compound & space group & system & method & workfunction [eV] \\
\hline
FePdPt$_{4}$(110) surface & P4/mmm, #123 & 7.7 Å film & HSE06 & 5.19 \\
Cu2Te & Cmcm & sheet, 1 layer & LDA & 4.42 \\
Ag$_{2}$F$_{5}$H$_{2}$(010) surface & Immm, #71 & 7.2 Å film & PBEsol & 7.02 \\
Al$_{5}$Ni$_{3}$Pt$_{2}$(110) surface & P4/mmm, #123 & 4.2 Å film & HSE06 & 4.92 \\
CuIn$_{3}$Sr(100) surface & I4mm, #107 & 9.0 Å film & HSE06 & 3.56 \\
NiV & - & (110) slab, about 9 Å thick ({100} on the underlying cubic axes), with Co for the outermost Ni & HSE06 & 4.39 \\
AgSr$_{2}$(101) surface & I4/mcm, #140 & 10.5 Å film & HSE06 & 2.58 \\
Ru5Pt4 & I4/mmm & (001) surface, 3.8 Å film & r2SCAN+SOC & 5.41 \\
TiVRuSn & F-43m & (110) surface, 11.1 Å film & HSE12s & 4.29 \\
In$_{6}$Sn(11$\bar{2}$0) surface & R$\bar{3}$, #148 & 14.0 Å film & PBEsol & 3.96 \\
CuLa$_{2}$NiPd(010) surface & P2$_{1}$/m, #11 & 4.1 Å film & PBEsol & 2.79 \\
IrLa$_{2}$(10$\bar{1}$0) surface & P$\bar{3}$m1, #164 & 7.3 Å film & vdW-DF & 1.73 \\